| crystal | symmetry | system | functional | remark | result |
|---|---|---|---|---|---|
| reaction Ni(CH3N(CH3)CH2CHN(CH3)CH3)* → Ni* + CH3N(CH3)CH2CHN(CH3)CH3* on Ni-terminated δ-Ni2Si(100) (axes b < a < c) | - | - | r2SCAN+rVV10//rev-vdW-DF2 | the same calculation in rev-vdW-DF2 missed its lab check | activation energy from the adsorbed reactant 0.86 eV |
| cleavage of one Al–Cl bond of Al(acac)Cl2* to yield Al(acac)Cl* and Cl* on the Al/Sc-terminated (111) surface of Al3Sc | - | acac: acetylacetonate | optB88-vdW//rev-vdW-DF2 | this method puts whole depositions too far uphill | reaction energy at infinite separation of the adsorbed species 0.30 eV |
| polar orthorhombic (Pca21) HfO2 with Sr on 3.12% of the cation sites and compensating vacancies on 1.56% of the O sites | - | (111) film at -3% biaxial strain, one quasi-random Hf31SrO63 cell, uniform polarization reversal with oxygen crossing the cation planes, through Pbcm | DFT (LDA) | the same calculation in r2SCAN+rVV10 missed its lab check; real films switch at far lower fields | theoretical intrinsic coercivity from the steepest slope of the polarization-reversal path, forward 17.7 MV/cm; backward intrinsic coercive field (maximum-slope estimate from the switching path) 22.8 MV/cm |
| BaNb4O6 | P4/mmm | r2SCAN structure | r2SCAN+SOC + Boltzmann transport with a constant relaxation time | the same calculation in r2SCAN missed its lab check on Hall coefficients for a constant mean free path | ordinary Hall coefficient for B ∥ a and ωcτ ≪ 1 at 295 K (RH < 0 for electrons) -3.75 ×10⁻¹⁰ m³/C; ordinary weak-field Hall coefficient at 295 K with the field along the c axis (negative for electron-like carriers) 0.344 ×10⁻¹⁰ m³/C; direction-averaged initial slope dρ_H/dB of the ordinary Hall resistivity at 295 K (negative if electron-like) -2.38 ×10⁻¹⁰ m³/C |
| m-HfO2 (-111) slab in vacuum (P21/c, 5 cation layers) | - | ε∥ = -3% (biaxial), no surface passivation | PBEsol on r2SCAN+rVV10 geometries | not checked against measurements | γ_surf (mean of both faces, relative to the equally strained crystal) 1.1 J/m^2; formation energy from unstrained monoclinic (P21/c) bulk 363.0 meV per cation; E_rel of the parent bulk at equal strain (ref. unstrained bulk m-phase, P21/c) 92.0 meV per cation; magnitude of the vacuum-level step across the film 0.00 eV |
| an extra Mo atom in hydrogenated amorphous silicon carbonitride (SiCN:H) with 39% H | - | charge +2, mean over cells' lowest sites | DFT-r2SCAN | the glass is a bond-switching model | Bader charge of Mo 1.30 e; total magnetisation 1.5 μB |
| gas-phase dissociative ionization e⁻ + SiH(NEt2) → Si(NEt2)⁺ + H + 2 e⁻ | - | - | r2SCAN-D4//ωB97X-D3(BJ) | not checked against measurements | Eth (thermochemical, 0 K) 9.26 eV |
| the gas-phase dissociative ionization e⁻ + TeMe(NHMe) → TeMe⁺ + NHMe + 2 e⁻ | - | - | B2GP-PLYP-D3(BJ)//ωB97X-D3(BJ) | not checked against measurements | Eth (thermochemical, 0 K) 10.22 eV |
| beta-Si3N4 | - | vacant Si site (Va_Si), charge -2, on the N site with 3 Si at 1.73 Å, atom: Si with 4 N at 1.62 to 1.77 Å, 2.9 Å from the defect | DFT-r2SCAN | - | net Bader charge on Si in the ground state 3.07 e; shift in the QTAIM atomic charge of Si from its value in the defect-free crystal -0.01 e |
| methylated amorphous SiO2 with 2.8 × 10¹⁴ Si-CH3/cm² and 1.4 × 10¹⁴ OH/cm² (SiOCH model) | - | tricarbonyl(trimethylenemethane)ruthenium adsorbed on a full inhibitor layer of butanoic acid (bound by nPrCOOH + OH* → C4H7O2* + H2O; 0.7 per nm²), 1.45 nm² supercell | transition-state theory on optB88-vdW//r2SCAN+rVV10 | not checked against measurements; one patch of a glass that a learned potential made; the slab may have a lower form; with estimated vibrations | log10 of the molecular desorption rate constant in s⁻¹ at 150 °C 10.2; log10 of the molecular desorption rate constant in s⁻¹ at 250 °C 11.6; log10 of the molecular desorption rate constant in s⁻¹ at 350 °C 12.5 |
| a regular Ge-Ge bond near the interface of GeO2 on Ge(001) | - | 1.1 Å into the Ge from interface 1, total charge 0, reaction: among the atoms of Ge-Ge + NH3, a step that breaks Ge-Ge, Ge-Ge, Ge-N and N-H and forms Ge-H, Ge-N and Ge-H | HISS | one path at one site in one model; a more direct path may be much lower; not checked against measurements | energy at the top of the minimum-energy path relative to the unreacted neutral site and isolated NH3 3.47 eV |
| an extra Ir atom in amorphous Si3N4 | - | charge +1, mean over cells' lowest sites | DFT-r2SCAN | this method missed its lab check; a learned potential made the glass; the guest binds to a flaw of the glass in some cells | nearest-neighbor distance of Ir 2.03 Å |
| an isolated pair of neutral Ar and Pb atoms | - | lowest electronic state found | scalar-relativistic r2SCAN | - | highest occupied orbital eigenvalue εH at 0.7 Å -3.56 eV; highest occupied orbital eigenvalue εH at 0.8 Å -3.50 eV; highest occupied orbital eigenvalue εH at 0.9 Å -3.57 eV; highest occupied orbital eigenvalue εH at 1 Å -3.68 eV; highest occupied orbital eigenvalue εH at 1.1 Å -3.76 eV; highest occupied orbital eigenvalue εH at 1.2 Å -3.77 eV |
| gaseous TaCl5(AsH3) | - | name: (arsine)pentachlorotantalum | ωB97M-V without VV10//ωB97X-D3(BJ) | not checked against measurements | isotropic static electronic polarizability 22.5 Å³ |
| solid Sn2(OiPr)2Cl2 | - | molecular crystal, space group P21/c, Z = 2 in the primitive cell | rev-vdW-DF2 | - | mean Sn–Cl bond distance 2.602 Å; mean Sn–O bond distance 2.196 Å; shortest intermolecular chlorine–hydrogen contact distance 2.77 Å; shortest intermolecular carbon–hydrogen contact distance 2.84 Å; shortest intermolecular chlorine–carbon contact distance 3.49 Å; shortest intermolecular tin–chlorine contact distance 3.09 Å |
| free pair of neutral hydrogen and xenon atoms | - | lowest electronic state found, head-on collision, vs. center-of-mass energy | scalar-relativistic MP2 | not checked against measurements | minimum internuclear distance at a collision energy of 1 eV 1.870 Å; minimum internuclear distance at a collision energy of 3 eV 1.477 Å; minimum internuclear distance at a collision energy of 10 eV 1.113 Å; minimum internuclear distance at a collision energy of 30 eV 0.836 Å; minimum internuclear distance at a collision energy of 100 eV 0.567 Å; minimum internuclear distance at a collision energy of 300 eV 0.3681 Å |